First-principles data

ZnHfN2 (space group P3m1), C substituting for N (6-fold site), 1 in 18; r2SCAN+D3(BJ) (remark: doubtful: it includes the strain energy of another functional's geometry); ΔE$_{sub}$: 3.3 eV
RhZnSn (space group F$\bar{4}$3m, No. 216), Ni$_\text{Zn}$ defect, on 1 of 8 sublattice sites; r2SCAN+rVV10; ΔE$_{sub}$: 0.9 eV